BiSbSeTe2 in No. 12
functional: PBEsol+D3(BJ)
remark: doubtful: it includes the strain energy of another functional's geometry
formation energy: -0.19 eV/atom

CoNi3Ta2 in No. 166
functional: DFT-LDA
formation energy: -0.28 eV/atom

C3Ca2 in No. 12
functional: RPA@r²SCAN
formation energy: -0.23 eV/atom

Bi2FO4Sc in No. 12
functional: DFT (PBEsol)
formation energy: -2.15 eV/atom

ordered AuTe0.5S0.5 in No. 36
functional: DFT (PBEsol)
formation energy: 0.07 eV/atom

F6GaY in No. 225
functional: SevenNet-0 (machine-learned potential)
formation energy: -3.34 eV/atom

Cu2HgO3 in No. 166
functional: mBEEF
remark: doubtful: it includes the strain energy of another functional's geometry
formation energy: -0.44 eV/atom

AsBSi2 in No. 122
functional: HSE06 hybrid DFT
formation energy: -0.10 eV/atom

O4SbTa in No. 30
functional: RPA@r²SCAN
formation energy: -2.26 eV/atom

Hg2O7V2 in No. 12
functional: DFT-LDA
remark: doubtful: it includes the strain energy of another functional's geometry
formation energy: -1.84 eV/atom

beta-NOTa
functional: SevenNet-0+D3(BJ) (machine-learned potential)
formation energy: -2.03 eV/atom

inverse Heusler Fe2NiSi
functional: optB88-vdW
formation energy: -0.24 eV/atom

BeHgMg2S4 in No. 160
functional: r²SCAN+rVV10+SOC
formation energy: -1.15 eV/atom

TaCdI4 in C2/m
functional: rVV10
formation energy: -0.57 eV/atom

AuCl4Li3 in No. 160
functional: DFT-LDA
formation energy: -1.61 eV/atom

HfTi2Se6 in R-3
functional: HSE06+D3(BJ)
formation energy: -1.35 eV/atom

ordered Zr1.5Hf0.5N in No. 38
functional: HSE06 hybrid DFT
remark: doubtful: it includes the strain energy of another functional's geometry
formation energy: -1.33 eV/atom

Br2NbSe2 in No. 2
functional: HSE06+D3(BJ)
formation energy: -0.98 eV/atom

ScTiCu4In2 in P4/mmm
functional: DFT (PBEsol)
formation energy: -0.26 eV/atom

AuKPRb in No. 11
functional: r2SCAN meta-GGA
formation energy: -0.58 eV/atom

Hg2SeTe2Zn in No. 8
functional: r²SCAN+rVV10
formation energy: -0.32 eV/atom

Al2SeTe3Zn in No. 1
functional: PET-MAD-S 1.6+D3(BJ) (machine-learned potential)
formation energy: -0.66 eV/atom

BaCu3 in R-3m
functional: SOGGA11
formation energy: -0.07 eV/atom

AuRhZr in No. 107
functional: DFT (PBEsol)
formation energy: -0.68 eV/atom